formula & system & method & result \\
\hline
Sr+Sn co-substituted GaN in the zinc blende structure (cation site fractions: Sr 12.5%, Sn 12.5%) & zero pressure, one Ga$_{36}$Sr$_{6}$Sn$_{6}$N$_{48}$ SQS & r²SCAN+rVV10 & effective coordination number of Ga 3.9; mean bond length of Ga 1.963 Å; effective coordination number of Sn 4.0; mean bond length of Sn 2.065 Å; effective coordination number of Sr 4.0; mean bond length of Sr 2.388 Å \\
layered hexagonal GaN alloyed with Be and Hf (25% and 25% of the cation sublattice, respectively), flat layers imposed & zero pressure, one Ga$_{24}$Be$_{12}$Hf$_{12}$N$_{48}$ SQS & r²SCAN+rVV10 & effective coordination number of Ga 3.6; mean bond length of Ga 1.951 Å; effective coordination number of Be 3.0; mean bond length of Be 1.735 Å; effective coordination number of Hf 4.4; mean bond length of Hf 2.079 Å \\